beta-Si₃N₄, P_Si defect, q = -3, P relaxed into a vacancy–P_i-like complex, phonon–electron scattering omitted, n_def = 1 × 10^20 cm^-3, directional avg.
functional: r2SCAN + T-matrix and Boltzmann transport
remark: this method missed its lab check on dopants that give free carriers; the defect's scattering is probably a little low; may not be converged in the phonon mesh; this method makes the pure crystal's conductivity far too high
added thermal resistivity at 300 K: 7.0 m K/kW

amorphous In-Ga-Zn-O (In:Ga:Zn = 1:1:2), H on metal at an O vacancy holding one H (charge -1; with two electrons trapped on metals)
functional: LAK on r2SCAN geometries
remark: such values missed their lab check, which had only other elements; a learned potential made the glass; most sites may ionize in a larger cell; some sites include a lasting rearrangement of the glass; most sites are probably less stable than at charge +1
size of the quadrupole coupling C_Q of ²H (mean over 29 sites): 0.064 MHz
size of the quadrupole coupling C_Q of ²H (lowest of 29 sites): 0.032 MHz
size of the quadrupole coupling C_Q of ²H (highest of 29 sites): 0.101 MHz
scatter (1σ) of the size of the quadrupole coupling C_Q of ²H (over 29 sites): 0.019 MHz
size of the quadrupole coupling C_Q of ²H (mean over the 8 sites where it's bonded to 1 Ga and 1 Zn): 0.079 MHz
size of the quadrupole coupling C_Q of ²H (mean over the 5 sites where it's bonded to 1 In and 1 Zn): 0.065 MHz

α-quartz SiO2 (space group P3221), Ga on Si's site next to S on O's site, charge +1, C1 symmetry
functional: DFT-r2SCAN
bond length S-O (at the defect): 1.651 Å
net spin moment: 0 μB

interstitial Pd in a-SiN:H with 20 at.% H, net charge 0, mean of the cells
functional: DD-PBE0 on r2SCAN geometries
remark: not checked against measurements; the glass is a bond-switching model; the guest binds to a flaw of the glass in some cells
barrier to migrate 10 Å from its lowest site: 1.30 eV

diamond cubic Si (space group Fd3̄m), (Fᵢ–As_Si) defect complex, spin-polarized, total moment 0 μB at charge state +2 and 1 μB at charge state +1
functional: DD-r2SCAN + one-dimensional multiphonon theory with HSE06 coupling
remark: one charge is never the lowest (negative U); the pair isn't bound at some charges; such values missed their lab check badly, and real capture can be far faster
direct multiphonon capture cross-section at 300 K (hole capture at charge +1): 1.3e-18 cm²

wurtzite GaN (space group P6₃mc), (V_N–Cd_Ga) defect complex, charge +1, spin 1/2, about Cs symmetry, nucleus: Ga with 4 N at 1.93 to 1.99 Å, 6.23 Å from the atom with the most spin, mean of 2 alike
functional: PBEsol on HSE06 geometries
remark: this charge is never the stable one
quadrupole coupling eQVzz/h of ⁶⁹Ga: 12.4 MHz
net spin on the atom (in its Voronoi cell): 0.004 electrons

amorphous In-Ga-Zn-O (In:Ga:Zn = 1:2:1), Zn atom (bonded to 4 O; 3.87 Å from the defect) at interstitial H (charge -1; as a hydroxyl; nearest metals Ga at 2.2 Å, Zn at 2.4 Å, Zn at 2.5 Å, Ga at 2.5 Å and Zn at 2.6 Å)
functional: HSE06 on r2SCAN geometries
remark: such values missed their lab check; a learned potential made the glass; metals trap two of the electrons, and in HSE06 such forms are almost never as stable as charge +1; includes a lasting rearrangement of the glass
quadrupole coupling C_Q of ⁶⁷Zn: 16.7 MHz

complex formation in water (C₃H₆O₃ + [Ge(OH)₆]²⁻ → [Ge(C₃H₄O₃)(OH)₄]²⁻ + 2 H₂O), ligand, in any protonation state: L-lactate
functional: r2SCAN-D4/SMD//B3LYP-D4 with no outer waters
remark: not checked against measurements, and ωB97M-V/SMD's mean absolute error on binding constants is 9.3 log units
log10 of the equilibrium constant at 25 °C: 14.3

amorphous In-Ga-Zn-O (In:Ga:Zn = 5:1:3), Zn atom (neighbours O at 1.94, 1.94 and 1.98 Å; H at 1.62 Å; nearest metal Zn at 2.85 Å; 1.62 Å from the defect) at an O vacancy holding one H (charge -1; as H on metal; the missing O was bonded to 2 In and 2 Zn; nearest metals In at 1.7 Å, In at 2.0 Å, Zn at 2.3 Å, Zn at 2.9 Å and Ga at 3.6 Å)
functional: DFT-r2SCAN
remark: such values missed their lab check; a learned potential made the glass; it may ionize in a larger cell; metals trap two of the electrons, and in HSE06 such forms are almost never as stable as charge +1
quadrupole coupling C_Q of ⁶⁷Zn: 20.8 MHz
field-gradient asymmetry η: 0.78

gaseous Rh(acac)(C4H6), name: (acetylacetonato)(butadiene)rhodium
functional: binary-encounter-Bethe (BEB) theory on Hartree-Fock orbitals with an ωB97M-V threshold
remark: not checked against measurements
total electron-impact ionization cross section at 8 eV: 0.0844 Å²

1T-HfS₂, Li_Hf defect, chemical potentials referenced to the elemental phases
functional: r2SCAN+rVV10 with HSE06 band edges
remark: not checked against measurements
formation energy with Fermi level in mid gap: 4.70 eV
most stable charge with Fermi level in mid gap: -3 e

TiSi₂O₆ in non-crystalline form, reaction Si-O + NH3 → Si-NH2 + H-O of one molecule with one Si-O bond, precursor state, intact molecule beside a representative 1.63 Å bond in a 126° Si–O–Si bridge, target Si bound to 4 O, departing O to 2 Si
functional: r2SCAN+rVV10
remark: a learned potential made the glass; other bonds change too
distance from the attacked Si to the leaving O: 1.63 Å
distance from the attacked Si to the molecule's N: 5.31 Å
distance from the molecule's N to the transferred H: 1.02 Å
distance from the leaving O to the transferred H: 3.89 Å